1. Co (P63/mmc, #194), under [0001] uniaxial tensile stress: GGA-PBEsol (remark: past the first instability in PBEsol) transverse strain perpendicular to the loading direction and to [2-1-10] at 12.5% tensile strain -1.9 %, transverse strain perpendicular to the loading direction and to [2-1-10] at 15% tensile strain -2.2 %, transverse strain perpendicular to the loading direction and to [2-1-10] at 17.5% tensile strain -2.4 %, transverse strain perpendicular to the loading direction and to [2-1-10] at 20% tensile strain -2.7 %, transverse strain perpendicular to the loading direction and to [2-1-10] at 22.5% tensile strain -2.9 %, transverse strain perpendicular to the loading direction and to [2-1-10] at 25% tensile strain -3.1 %
2. CdTe (F-43m, #216), compressed along the [111] axis, cell otherwise free to relax: r²SCAN (remark: past the first instability in r2SCAN) transverse strain ε_[1-10] under an applied compressive strain of 26% 7.7 %, transverse strain ε_[1-10] under an applied compressive strain of 28% 8.2 %, transverse strain ε_[1-10] under an applied compressive strain of 30% 8.7 %
3. Mo5Si3 (I4/mcm, #140), W5Si3-type crystal, [001] tensile test, cell otherwise free to relax: r²SCAN (remark: past the first instability in r2SCAN) lateral strain in the [100] direction at 40% elongation -6.6 %, lateral strain in the [100] direction at 42.5% elongation -6.8 %, lateral strain in the [100] direction at 45% elongation -7.1 %
4. ZrC (Fm-3m, #225), under [110] uniaxial tensile stress: r²SCAN (remark: past the first instability in r2SCAN) transverse strain perpendicular to the loading direction and to [001] at 15% tensile strain -2.0 %, transverse strain perpendicular to the loading direction and to [001] at 17.5% tensile strain -2.1 %, transverse strain perpendicular to the loading direction and to [001] at 20% tensile strain -2.3 %, transverse strain perpendicular to the loading direction and to [001] at 22.5% tensile strain -2.4 %, transverse strain perpendicular to the loading direction and to [001] at 25% tensile strain -2.5 %, transverse strain perpendicular to the loading direction and to [001] at 27.5% tensile strain -2.7 %
5. SrF2 (Fm-3m, #225), fluorite structure, uniaxial tension along [100], all other stress components relaxed: r²SCAN (remark: past the first instability in r2SCAN) transverse strain perpendicular to the loading direction and to [010] at 32.5% tensile strain -4.0 %, transverse strain perpendicular to the loading direction and to [010] at 35% tensile strain -3.8 %, transverse strain perpendicular to the loading direction and to [010] at 37.5% tensile strain -3.4 %, transverse strain perpendicular to the loading direction and to [010] at 40% tensile strain -3.0 %, transverse strain perpendicular to the loading direction and to [010] at 42.5% tensile strain -2.6 %, transverse strain perpendicular to the loading direction and to [010] at 45% tensile strain -2.2 %
6. ScN (Fm-3m, #225), under [111] uniaxial tensile stress: r²SCAN transverse strain perpendicular to the loading direction and to [1-10] at 1% tensile strain -0.2 %, transverse strain perpendicular to the loading direction and to [1-10] at 2.5% tensile strain -0.4 %, transverse strain perpendicular to the loading direction and to [1-10] at 5% tensile strain -0.7 %, transverse strain perpendicular to the loading direction and to [1-10] at 7.5% tensile strain -0.9 %
7. Pt (Fm-3m), in tension along [100], other stresses relaxed: r²SCAN (remark: a lower, probably false magnetic state was set aside; past the first instability in r2SCAN) transverse strain perpendicular to the loading direction and to [010] at 7.5% tensile strain -2.7 %, transverse strain perpendicular to the loading direction and to [010] at 10% tensile strain -3.3 %, transverse strain perpendicular to the loading direction and to [010] at 12.5% tensile strain -3.9 %, transverse strain perpendicular to the loading direction and to [010] at 15% tensile strain -4.4 %, transverse strain perpendicular to the loading direction and to [010] at 17.5% tensile strain -4.8 %, transverse strain perpendicular to the loading direction and to [010] at 20% tensile strain -5.2 %
8. Nb (Im-3m), in tension along [111], other stresses relaxed: r²SCAN (remark: past the first instability in r2SCAN) transverse strain perpendicular to the loading direction and to [1-10] at 30% tensile strain -7.6 %, transverse strain perpendicular to the loading direction and to [1-10] at 32.5% tensile strain -8.0 %, transverse strain perpendicular to the loading direction and to [1-10] at 35% tensile strain -8.4 %, transverse strain perpendicular to the loading direction and to [1-10] at 36.4% tensile strain -8.7 %, transverse strain perpendicular to the loading direction and to [1-10] at 37.5% tensile strain -9.0 %, transverse strain perpendicular to the loading direction and to [1-10] at 40% tensile strain -9.6 %
9. RuSi (Pm-3m), in compression along [110], other stresses relaxed: r²SCAN (remark: run without spin, though a magnetic state lies lower at the highest stress; past the first instability in r2SCAN) transverse strain perpendicular to the loading direction and to [001] at 10% compressive strain 5.4 %, transverse strain perpendicular to the loading direction and to [001] at 12% compressive strain 5.9 %, transverse strain perpendicular to the loading direction and to [001] at 12.9% compressive strain 6.1 %, transverse strain perpendicular to the loading direction and to [001] at 14% compressive strain 6.3 %, transverse strain perpendicular to the loading direction and to [001] at 16% compressive strain 6.7 %